DFT results

With r2SCAN ΔSCF on r2SCAN+rVV10 geometries, we obtain for a C atom (bonded to O and Co; C-O 1.14 Å, C-Co 1.78 Å) of intact adsorbed Co(CO)3(NO) on hydroxylated (-111) surface of monoclinic HfO2 with 2.3 terminal and 2.3 bridging OH groups per nm² (adsorption density 0.76 nm⁻²) (remark: its lab check passed, but had no case like this; a bond of the surface opens; less sure, as electrons probably drifted into a level that the hole pulls down) an E_B(C 1s) (adsorbate-free surface E_vac = 0, calibrated to one experimental line) of 292.00 eV.

With PBEsol ΔSCF on r2SCAN+rVV10 geometries, we obtain for a C atom (bonded to 3 C) of intact adsorbed Pt(MeCp)Me3 on pristine β-Si3N4(0001) (adsorption density 0.67 nm⁻²) (remark: its lab check passed, but had no case like this; the surface is metastable, as it has a lower form; partly dissociated, with a bond stretched by over 18%; at best metastable, as a reacted form is lower) an E_B(C 1s) (adsorbate-free surface E_vac = 0, calibrated to one experimental line) of 290.69 eV.